{"formula": "HfO2/SiO2/Si(001) stack with La doping in the dielectric", "case": "O atom (bonded to 2 Si at 1.62 to 1.65 Å with an angle of 123°; 2.2 Å into the amorphous SiO2 from the Si/SiO2 interface at the channel's lower face) in a stack", "xc": "r²SCAN ΔSCF on HSE06 geometries", "remark": "atoms' shifts narrowly missed their lab check; one small model of the interface", "O 1s BE shift (vs. mean line inside the a-SiO2 on top of the channel) [eV]": -0.54}
{"formula": "amorphous InGaO_x (In/Ga = 2/1)", "case": "O atom (neighbours Ga at 1.91 Å (which has 4 O), In at 2.15 Å (4 O), In at 2.23 Å (6 O), In at 2.30 Å (5 O); 2.61 Å from the defect) at an O vacancy holding one H (charge -1; as H on metal; the missing O was bonded to 3 In and 1 Ga; nearest metals In at 1.7 Å, Ga at 2.2 Å, In at 2.2 Å, Ga at 2.5 Å and Ga at 3.5 Å)", "xc": "HSE06 ΔSCF on r²SCAN geometries", "remark": "not checked against measurements; a learned potential made the glass; metals trap two of the electrons, and in HSE06 such forms are almost never as stable as charge +1; without the cell's charged background, about 0.2 eV higher per unit of positive charge", "O 1s core-level shift (CLS) from the mean O binding energy in the pristine film [eV]": 0.19}
{"formula": "low quartz (SiO2)", "case": "substitutional C on the O site neighboring the Cu interstitial (C_O–Cu_i), charge -1, atom: O with 1 Si at 1.57 Å and 1 Cu at 1.79 Å, 1.8 Å from the defect", "xc": "HSE06 ΔSCF on r²SCAN geometries", "remark": "such values missed their lab check", "ΔE_B(O 1s) relative to the perfect crystal [eV]": -3.12}
{"formula": "(010)-oriented monoclinic ZrO2 between two (001)-oriented TiN electrodes with O added at an areal density of 5.5 nm⁻²", "case": "O atom (bonded to 1 H at 1.02 Å, 1 Ti at 2.02 Å and 1 Zr at 2.06 Å; bonded to the added H; 2.0 Å into the monoclinic ZrO2(010) from the electrode's outer plane) at H on O's site (2.0 Å into the monoclinic ZrO2(010) from the electrode's outer plane) in a stack", "xc": "r²SCAN ΔSCF", "remark": "atoms' shifts narrowly missed their lab check; one small model of the interface; includes a wider rearrangement of the stack; atoms move off their sites; the shift's zero is unsure by a few tenths of an eV", "O 1s binding energy shift referenced to the average in defect-free monoclinic ZrO2(010) at 3–5.5 Å from the metal [eV]": 0.44}
{"formula": "structural model 2 of SiO2 on (001)-oriented Si", "case": "O atom (bonded to 2 Si at 1.62 Å with an angle of 124°; 3.3 Å from the defect's centre; 5.0 Å into the amorphous SiO2 from the interface) at an O vacancy (charge 0; 5.2 Å into the amorphous SiO2 from the interface) in a stack", "xc": "HSE06 ΔSCF", "remark": "atoms' shifts narrowly missed their lab check; one small model of the interface", "O 1s core-level shift (CLS) referenced to the same atom in the defect-free cell [eV]": 0.07}
{"formula": "amorphous SiO2 between Pt(111) electrodes", "case": "O atom (bonded to 2 Si at 1.61 Å with an angle of 144°; 5.1 Å into the amorphous SiO2 from the electrode's outer plane) in a stack", "xc": "r²SCAN ΔSCF", "remark": "atoms' shifts narrowly missed their lab check; one small model of the interface; the stack has a lower, rebuilt form; the shift's zero is unsure by a few tenths of an eV", "O 1s core-electron binding energy shift (ΔCEBE), zeroed at the mean for amorphous SiO2 lying 3 to 5.5 Å from the metal [eV]": 0.18}
{"formula": "amorphous HfO2 between Ti3AlC(001) electrodes", "case": "O atom (bonded to 3 Hf at 2.06 to 2.07 Å; 2.4 Å from the defect's centre; 3.9 Å into the amorphous HfO2 from the electrode's outer plane) at an O vacancy (1.8 Å into the amorphous HfO2 from the electrode's outer plane) in a stack", "xc": "PBEsol ΔSCF on r²SCAN geometries", "remark": "atoms' shifts narrowly missed their lab check; one small model of the interface; the stack's own moments are left out", "O 1s core-level shift (CLS) referenced to the same atom in the defect-free cell [eV]": -0.06, "initial-state component of the O 1s CLS vs. the same atom in the defect-free cell [eV]": 0.12, "final-state contribution to the O 1s core-level shift relative to the same atom without the defect [eV]": -0.18}
{"formula": "metal-insulator-metal stack (amorphous Ta2O5, TiN(001) electrodes, O excess of 5.2 atoms/nm²)", "case": "O atom (bonded to 3 Ta at 1.98 to 2.18 Å; 4.8 Å into the amorphous Ta2O5 from the electrode's outer plane) in a stack", "xc": "PBEsol ΔSCF on r²SCAN geometries", "remark": "atoms' shifts narrowly missed their lab check; one small model of the interface; the shift's zero is unsure by a few tenths of an eV", "O 1s core-electron binding energy shift (ΔCEBE), zeroed at the mean for amorphous Ta2O5 lying 3 to 5.5 Å from the metal [eV]": 0.17, "initial-state O 1s core-level BE shift (zero at the mean line 3–5.5 Å from the metal in amorphous Ta2O5) [eV]": 0.25, "ΔBE(O 1s) from final-state screening (vs. a-Ta2O5 average at 3–5.5 Å from the metal) [eV]": -0.08}
{"formula": "amorphous SiO2 between TiN(001) electrodes with 1.7 more O per nm²", "case": "O atom (bonded to 2 Si at 1.64 to 1.67 Å with an angle of 94°; 4.2 Å into the amorphous SiO2 from the electrode's outer plane) in a stack", "xc": "r²SCAN ΔSCF", "remark": "atoms' shifts narrowly missed their lab check; one small model of the interface; the shift's zero is unsure by a few tenths of an eV", "O 1s core-electron binding energy shift (ΔCEBE), zeroed at the mean for amorphous SiO2 lying 3 to 5.5 Å from the metal [eV]": -0.22}
{"formula": "amorphous HfO2 between W(110) electrodes", "case": "O atom (bonded to 2 Hf at 1.98 to 2.00 Å and 1 W at 2.12 Å; 2.2 Å into the amorphous HfO2 from the electrode's outer plane) in a stack", "xc": "LAK ΔSCF on r²SCAN geometries", "remark": "atoms' shifts narrowly missed their lab check; one small model of the interface; the stack has a lower, rebuilt form; the shift's zero is unsure by a few tenths of an eV", "O 1s core-electron binding energy shift (ΔCEBE), zeroed at the mean for amorphous HfO2 lying 3 to 5.5 Å from the metal [eV]": 0.11}
{"formula": "InGaZnO4 with an amorphous structure", "case": "O atom (neighbours Zn at 1.87 Å (which has 4 O), Zn at 1.93 Å (5 O), Ga at 1.95 Å (5 O); 2.6 Å from the defect) at interstitial H (charge -1; as H on metal; nearest metals Ga at 1.8 Å, In at 1.9 Å, Ga at 2.7 Å, Zn at 3.0 Å and In at 3.1 Å)", "xc": "LAK ΔSCF on r²SCAN geometries", "remark": "not checked against measurements; a learned potential made the glass; usually not the lowest form at this charge; without the cell's charged background, about 0.2 eV higher per unit of positive charge", "O 1s core-level shift (CLS) from the mean O binding energy in the pristine film [eV]": -0.56}
{"formula": "unpassivated silicon (100) in the p(2×2) tilted-dimer structure", "case": "O atom (bonded to H and C) of intact adsorbed HCOOH, coverage = 0.85/nm2", "xc": "PBEsol ΔSCF on r²SCAN+rVV10 geometries", "remark": "not checked against measurements; at best metastable, as a reacted form is lower", "O 1s binding energy shift relative to O bonded to H and C in gas-phase HCOOH [eV]": -3.62}
{"formula": "cubic In2O3", "case": "substitutional As on the O site (As_O), charge +1, atom: O with 1 As at 1.88 Å and 2 In at 2.20 to 2.21 Å, 1.9 Å from the defect", "xc": "HSE06 ΔSCF on r²SCAN geometries", "remark": "such values missed their lab check", "ΔE_B(O 1s) relative to the perfect crystal [eV]": 1.15}
{"formula": "non-crystalline In–Ga–Zn oxide with [In]:[Ga]:[Zn] = 1:3:6", "case": "O atom (neighbours Ga at 1.88 Å (which has 4 O), Zn at 1.98 Å (4 O), Zn at 2.10 Å (4 O), In at 2.25 Å (5 O)), melt-quench model no. 2, without defects", "xc": "LAK ΔSCF on r²SCAN geometries", "remark": "not checked against measurements; a learned potential made the glass", "O 1s core-level shift (CLS) from the mean O binding energy in the pristine film [eV]": 0.46}
{"formula": "amorphous In-Ga oxide (In:Ga = 1:1)", "case": "O atom (neighbours Ga at 1.86 Å (which has 4 O), Ga at 1.91 Å (5 O), In at 2.14 Å (5 O); 2.58 Å from the defect) at interstitial H (charge -1; as H on metal; nearest metals In at 1.8 Å, Ga at 2.1 Å, In at 2.3 Å, Ga at 3.3 Å and In at 3.4 Å)", "xc": "HSE06 ΔSCF on r²SCAN geometries", "remark": "not checked against measurements; a learned potential made the glass; usually not the lowest form at this charge; without the cell's charged background, about 0.2 eV higher per unit of positive charge", "O 1s core-level shift (CLS) from the mean O binding energy in the pristine film [eV]": -0.71}
{"formula": "alpha-Al2O3", "sg": "R-3c", "case": "interstitial C, charge +2, atom: O with 1 C at 1.51 Å and 3 Al at 1.96 to 2.05 Å, 1.5 Å from the defect", "xc": "r²SCAN ΔSCF", "remark": "such values missed their lab check; metastable, as the same atoms form a lower defect", "ΔE_B(O 1s) relative to the perfect crystal [eV]": 2.58, "O 1s BE shift due to initial-state effects, relative to the perfect lattice [eV]": 2.94, "final-state term of the O 1s CLS (referenced to the defect-free bulk) [eV]": -0.36}
{"formula": "a-Si3N4 with 4.3 NH2/nm² and 4.3 NH/nm²", "case": "O atom (in CO; bonded to C) of reacted CO (inserted into a surface Si-N bond), coverage = 0.86/nm2", "xc": "PBEsol ΔSCF on r²SCAN+rVV10 geometries", "remark": "not checked against measurements; one small patch, and a learned potential made the glass; the surface is metastable, as it has a lower form; other products may be lower", "O 1s binding energy minus that of O bonded to C in gaseous CO [eV]": -7.84}
{"formula": "HfO2 (amorphous) on MoS2 (monolayer)", "case": "O atom (bonded to 4 Hf at 2.09 to 2.43 Å; 2.6 Å from the defect's centre; 3.0 Å into the amorphous HfO2 from the interface) at an O dangling bond (backed by two Hf) (charge -1; 1.2 Å into the amorphous HfO2 from the interface) in a stack", "xc": "r²SCAN ΔSCF on HSE06+D3(BJ) geometries", "remark": "atoms' shifts narrowly missed their lab check; one small model of the interface", "O 1s core-level shift (CLS) referenced to the same atom in the defect-free cell [eV]": -0.42}
{"formula": "anatase (TiO2)", "case": "H interstitial neighboring the H interstitial (H_i–H_i), charge +2, atom: O with 1 H at 0.98 Å and 3 Ti at 2.09 to 2.20 Å, 1.0 Å from the defect", "xc": "HSE06 ΔSCF on r²SCAN geometries", "remark": "such values missed their lab check", "ΔE_B(O 1s) relative to the perfect crystal [eV]": 1.96}
{"formula": "CoSi2(111) without adsorbates, its outer trilayer consisting of one Co plane between two Si planes", "case": "O atom (in CO; bonded to C) of reacted COS (split into CO (on Co) and S (on Co and Si)), coverage = 0.91/nm2", "xc": "PBEsol ΔSCF on r²SCAN+rVV10 geometries", "remark": "not checked against measurements; other products may be lower", "O 1s binding energy plus the adsorbate-free surface's work function minus the 1s binding energy of O bonded to C in gaseous COS [eV]": -3.17}
{"formula": "As-terminated In0.5Ga0.5As(001)/Al2O3 heterostructure", "case": "O atom (bonded to 2 Al at 1.71 to 1.76 Å with an angle of 150°; 2.1 Å into the amorphous Al2O3 from the interface) in a stack", "xc": "HSE06 ΔSCF", "remark": "atoms' shifts narrowly missed their lab check; one small model of the interface; the alloy is an ordered stand-in", "oxygen 1s binding energy minus its average over the interior of the amorphous Al2O3 layer [eV]": -1.76}
{"formula": "amorphous In-Ga-Zn oxide (In:Ga:Zn = 3:1:2)", "case": "O atom (neighbours Ga at 1.88 Å (which has 5 O), In at 2.15 Å (6 O), In at 2.18 Å (5 O); 3.52 Å from the defect) at interstitial H (charge -1; as H on metal; nearest metals Zn at 1.8 Å, In at 1.9 Å, Zn at 2.5 Å, In at 2.7 Å and Ga at 3.3 Å)", "xc": "HSE06 ΔSCF on r²SCAN geometries", "remark": "not checked against measurements; a learned potential made the glass; usually not the lowest form at this charge; includes a lasting rearrangement of the glass; without the cell's charged background, about 0.2 eV higher per unit of positive charge", "O 1s core-level shift (CLS) from the mean O binding energy in the pristine film [eV]": -0.25}
{"formula": "clean Mo(110)", "case": "O atom (bonded to H and C, and to 2 Mo of the surface) of intact adsorbed EtOH, coverage = 0.89/nm2", "xc": "r²SCAN ΔSCF on r²SCAN+rVV10 geometries", "remark": "not checked against measurements", "core-level O 1s binding-energy shift (relative to O bonded to H and C in gaseous EtOH, after adding the adsorbate-free surface's work function) [eV]": -0.33, "initial-state part of the O 1s shift (relative to O bonded to H and C in gaseous EtOH, after adding the adsorbate-free surface's work function) [eV]": 3.38, "final-state (screening) part of the O 1s shift (relative to O bonded to H and C in gaseous EtOH, after adding the adsorbate-free surface's work function) [eV]": -3.71}
{"formula": "clean Cu(111)", "case": "O atom (bonded to C, and to Cu of the surface) of intact adsorbed HCOOH, coverage = 1.14/nm2", "xc": "PBEsol ΔSCF on r²SCAN+rVV10 geometries", "remark": "not checked against measurements", "O 1s binding energy plus the adsorbate-free surface's work function minus the 1s binding energy of O bonded to C in gaseous HCOOH [eV]": -1.81}